Compound	Space group	System	Functional	Remark	Principal ¹⁷O hyperfine value (smallest in size) [MHz]	Principal ¹⁷O hyperfine value (middle in size) [MHz]	Principal ¹⁷O hyperfine value (largest in size) [MHz]	Core-polarization part of the isotropic ¹⁷O hyperfine coupling [MHz]
monoclinic hafnium dioxide	-	substitutional Sn impurity at the Hf site paired with a substitutional Mg impurity at the Hf site, charge -1, spin 1/2, about C1 symmetry, nucleus: O with 1 Sn at 2.04 Å and 2 Hf at 2.07 to 2.18 Å, 2.72 Å from the atom with the most spin	DFT-HSE06	this charge is never the stable one	-0.53	-0.89	-21.9	5.62
monoclinic ZrO2	P21/c	Tc on Zr's site, charge +2, spin 1/2, about C1 symmetry, nucleus: O with 1 Tc at 1.98 Å and 2 Zr at 2.12 to 2.13 Å, 1.98 Å from the atom with the most spin	DFT-HSE06	-	1.77	6.94	-9.39	0.41
theta-aluminium oxide	-	Al vacancy paired with a substitutional N impurity at the O site, charge -2, spin 1, on the Al site with 4 O at a mean 1.77 Å and the O site with 3 Al at a mean 1.83 Å, about Cs symmetry, nucleus: O with 4 Al at 1.80 to 2.03 Å, 2.68 Å from the atom with the most spin, mean of 2 alike	DFT-HSE06	-	-1.87	-2.01	-8.67	1.50
beta-Ga2O3	C2/m	Ca on Ga's site next to Zn on Ga's site, charge -1, spin 1/2, on the Ga site with 4 O at a mean 1.84 Å and the Ga site with 6 O at a mean 2.00 Å, about C1 symmetry, nucleus: O with 3 Ga at 1.87 to 2.00 Å, 2.5 Å from the atom with the most spin	DFT-HSE06	-	-11.9	-12.0	-78.2	18.7
B1 magnesia	-	substitutional Sc impurity at the Mg site paired with a substitutional Ga impurity at the Mg site, charge -1, spin 1/2, about C2v symmetry, nucleus: O with 4 Mg at 1.89 to 2.14 Å and 1 Sc at 2.15 Å, 2.15 Å from the atom with the most spin, mean of 2 alike	DFT-HSE06	-	-0.55	1.18	-9.15	2.59
rutile GeO2	P42/mnm	Al on Ge's site next to Ga on Ge's site, charge -1, spin 1/2, about Cs symmetry, nucleus: O with 2 Ge at 1.86 to 1.87 Å and 1 Al at 1.88 Å, 2.67 Å from the atom with the most spin, mean of 2 alike	DFT-HSE06	-	1.23	1.31	-11.4	3.27
ordered Hf0.5Zr0.5O2	No. 7	substitutional W impurity at the Hf site paired with a substitutional Ga impurity at the Hf site, polar orthorhombic phase, Hf and Zr in alternate (001) planes, charge -2, spin 3/2, about C1 symmetry, nucleus: O with 2 Zr at 2.11 to 2.23 Å, 1 W at 2.19 Å and 1 Hf at 2.26 Å, 2.19 Å from the atom with the most spin	DFT-HSE06	-	-0.45	-4.77	-5.77	1.24
alpha-quartz silicon dioxide	-	substitutional Ga impurity at the Si site paired with a substitutional As impurity at the Si site, charge -1, spin 1/2, about C1 symmetry, nucleus: O with 1 Si at 1.62 Å and 1 As at 1.75 Å, 1.75 Å from the atom with the most spin	DFT-HSE06	this charge is never the stable one	-31.8	-32.2	-53.2	4.52